Computed values

Within LAK on r2SCAN geometries, a Zn atom (neighbours O at 1.88, 1.95 and 2.01 Å; nearest metal In at 2.99 Å; 1.8 Å from the defect) at an O vacancy (charge +1; the missing O was bonded to 3 In and 1 Zn; nearest metals Zn at 1.8 Å, In at 2.0 Å, In at 2.3 Å, In at 2.5 Å and Ga at 3.6 Å) in amorphous InGaZnO4 (remark: not checked against measurements; a learned potential made the glass; the isotropic part lacks core polarization; this form is never the stable one in HSE06) is found to have a ⁶⁷Zn isotropic hyperfine parameter A_iso of 146 MHz, a ⁶⁷Zn hyperfine tensor eigenvalue closest to zero of 137 MHz, an intermediate-magnitude principal value of the ⁶⁷Zn hyperfine tensor of 139 MHz and a ⁶⁷Zn HFC tensor principal value of greatest magnitude of 162 MHz.
Within HSE06 on r2SCAN geometries, a Zn atom (neighbours O at 1.92, 1.96 and 1.98 Å; nearest metal Zn at 2.64 Å; 2.08 Å from the defect) at an O vacancy (charge +1; the missing O was bonded to 4 Zn; nearest metals Zn at 1.7 Å, Zn at 1.9 Å, Zn at 2.1 Å, Zn at 2.5 Å and Zn at 3.4 Å) in amorphous oxide of Ga and Zn in the atomic ratio 1:5 (remark: not checked against measurements; a learned potential made the glass; the isotropic part lacks core polarization; this form is never the stable one in HSE06) is found to have a ⁶⁷Zn isotropic hyperfine parameter A_iso of 138 MHz, a ⁶⁷Zn hyperfine tensor eigenvalue closest to zero of 127 MHz, an intermediate-magnitude principal value of the ⁶⁷Zn hyperfine tensor of 130 MHz and a ⁶⁷Zn HFC tensor principal value of greatest magnitude of 156 MHz.
A Zn atom (neighbours O at 2.00, 2.00, 2.02 and 2.36 Å; nearest metal Zn at 2.73 Å; 2.25 Å from the defect) with the most spin in its sphere at an O vacancy (charge +1; the missing O was bonded to 4 Zn; nearest metals Zn at 1.8 Å, Zn at 2.2 Å, Zn at 2.2 Å, Zn at 2.5 Å and Zn at 3.3 Å) in amorphous oxide of Ga and Zn in the atomic ratio 1:2 was studied in DFT-r2SCAN (remark: not checked against measurements; a learned potential made the glass; it may ionize in a larger cell; the isotropic part lacks core polarization; this form is never the stable one in HSE06), where its ⁶⁷Zn isotropic hyperfine parameter A_iso equals 203 MHz, its ⁶⁷Zn hyperfine tensor eigenvalue closest to zero equals 197 MHz, its intermediate-magnitude principal value of the ⁶⁷Zn hyperfine tensor equals 201 MHz and its ⁶⁷Zn HFC tensor principal value of greatest magnitude equals 211 MHz.
A Zn atom (neighbours O at 1.89 and 1.90 Å; H at 1.73 Å; nearest metal Zn at 2.83 Å; 1.73 Å from the defect) with the most spin in its sphere at an O vacancy holding one H (charge 0; as H on metal; the missing O was bonded to 1 Ga and 3 Zn; nearest metals Zn at 1.8 Å, Ga at 1.9 Å, Zn at 2.2 Å, Zn at 2.7 Å and Zn at 3.5 Å) in amorphous In-Ga-Zn oxide (In:Ga:Zn = 1:3:6) was studied in LAK on r2SCAN geometries (remark: not checked against measurements; a learned potential made the glass; it may ionize in a larger cell; the isotropic part lacks core polarization; this form is never the stable one in HSE06), where its ⁶⁷Zn isotropic hyperfine parameter A_iso equals 269 MHz, its ⁶⁷Zn hyperfine tensor eigenvalue closest to zero equals 256 MHz, its intermediate-magnitude principal value of the ⁶⁷Zn hyperfine tensor equals 258 MHz and its ⁶⁷Zn HFC tensor principal value of greatest magnitude equals 291 MHz.
Within DFT-r2SCAN, a Zn atom (neighbours O at 1.92, 1.93, 2.02 and 2.04 Å; nearest metal Ga at 2.88 Å; 2.36 Å from the defect) at interstitial H (charge 0; as H on metal; nearest metals Zn at 1.8 Å, Zn at 2.1 Å, Ga at 2.4 Å, Zn at 2.4 Å and Zn at 2.9 Å) in amorphous oxide with a metal composition of In:Ga:Zn = 1:1:4 (remark: a learned potential made the glass; the isotropic part lacks core polarization; this form is never the stable one in HSE06) is found to have a ⁶⁷Zn isotropic hyperfine parameter A_iso of -10.8 MHz, a ⁶⁷Zn hyperfine tensor eigenvalue closest to zero of -10.2 MHz, an intermediate-magnitude principal value of the ⁶⁷Zn hyperfine tensor of -10.6 MHz and a ⁶⁷Zn HFC tensor principal value of greatest magnitude of -11.6 MHz.
Within DFT-r2SCAN, a Zn atom (neighbours O at 1.91, 2.00, 2.06 and 2.09 Å; nearest metal Zn at 2.66 Å; 4.35 Å from the defect) at an O vacancy (charge +1; the missing O was bonded to 2 Ga and 2 Zn; nearest metals Ga at 1.7 Å, Zn at 2.0 Å, Ga at 2.5 Å, Zn at 2.7 Å and Zn at 2.9 Å) in amorphous Ga-Zn oxide (Ga:Zn = 1:1) (remark: not checked against measurements; a learned potential made the glass; the isotropic part lacks core polarization; this form is never the stable one in HSE06) is found to have a ⁶⁷Zn isotropic hyperfine parameter A_iso of 10.0 MHz, a ⁶⁷Zn hyperfine tensor eigenvalue closest to zero of 9.6 MHz, an intermediate-magnitude principal value of the ⁶⁷Zn hyperfine tensor of 9.7 MHz and a ⁶⁷Zn HFC tensor principal value of greatest magnitude of 10.5 MHz.
A Zn atom (neighbours O at 1.92, 1.96, 2.05 and 2.11 Å; H at 2.23 Å; nearest metal Zn at 2.97 Å; 2.23 Å from the defect) at interstitial H (charge 0; as H on metal; nearest metals Zn at 1.7 Å, Zn at 2.2 Å, Zn at 2.6 Å, In at 2.6 Å and Zn at 2.6 Å) in amorphous oxide of In and Zn in the atomic ratio 1:5 was studied in LAK on r2SCAN geometries (remark: a learned potential made the glass; the isotropic part lacks core polarization; this form is never the stable one in HSE06), where its ⁶⁷Zn isotropic hyperfine parameter A_iso equals -17.5 MHz, its ⁶⁷Zn hyperfine tensor eigenvalue closest to zero equals -16.4 MHz, its intermediate-magnitude principal value of the ⁶⁷Zn hyperfine tensor equals -16.6 MHz and its ⁶⁷Zn HFC tensor principal value of greatest magnitude equals -19.4 MHz.